Q: What does HSE06 give for CuSi (space group No. 71) (at 5 GPa) (remark: without LO-TO splitting)?
A: The maximum zone-center phonon frequency (no LO-TO splitting) is 458 cm⁻¹.

Task: estimate the r2SCAN result for K2CaCdP2 (space group P-4m2).
Answer: theoretical density 2.908 g cm⁻³, avg. NN distance r$_{NN}$ 2.981 Å, lattice constant a 4.665 Å, c-axis length 7.678 Å and mean bond length between the P site and its 4 nearest neighbours 2.796 Å

Task: estimate the optB86b-vdW result for ZrIn$_{2}$Ga (space group No. 123).
Answer: average DOS within approximately ±0.2 eV of the Fermi level 0.402 states/eV per atom and Fermi-surface average of v$_{F}$ 6.462 10⁵ m/s

Task: estimate the r2SCAN result for SrZnGeS$_{4}$ (space group No. 82) (remark: without LO-TO splitting).
Answer: maximum zone-center phonon frequency (no LO-TO splitting) 397 cm⁻¹

Q: What does vdW-DF-cx give for WMo2O8 (space group P-3m1) (-3% biaxial strain in the (0001) plane)?
A: The average DOS within approximately ±0.4 eV of the Fermi level is 0.260 states/eV per atom, the strain energy is 9.344 meV per atom and the ⟨σ$_{∥}$⟩ (tension positive) is -3.511 GPa.

Q: What does HSE12s give for LaFeGe (space group No. 109) (remark: not the ground state)?
A: The magnetic moment per atom is 1.0 Bohr magnetons per atom.

Q: What does MACE-MPA-0+D3(BJ) (machine-learned potential) give for ZrSe$_{2}$I$_{2}$ (space group No. 12) (+2% biaxial strain in the (001) plane) (remark: without LO-TO splitting)?
A: The maximum zone-center phonon frequency (no LO-TO splitting) is 282 cm⁻¹.

Q: What does r2SCAN give for In$_{3}$Ga$_{4}$P$_{7}$ (space group No. 160)?
A: The hole effective mass m$_{h}$* harmonically averaged over directions is 0.221 m_0.

Q: What does PBEsol give for cubic antiperovskite Ca$_{3}$SnO (+2.25% biaxial strain in the (110) plane, other dimensions held)?
A: The wavenumber of the lowest-lying optical phonon at the Brillouin zone centre (negative if imaginary) is 97.50 cm⁻¹.

Q: What does r²SCAN+rVV10 give for Pb4CdSe2Te3 (space group R3m)?
A: The calculated energy band gap is 0.8 eV.

Q: What does PBEsol give for Ba$_{3}$SiO (space group No. 74)?
A: The mean atomic volume is 30 A^3/atom.

Task: estimate the SevenNet-0 (machine-learned potential) result for ScCuCoGa (space group No. 216) (remark: without LO-TO splitting).
Answer: maximum zone-center phonon frequency (no LO-TO splitting) 216 cm⁻¹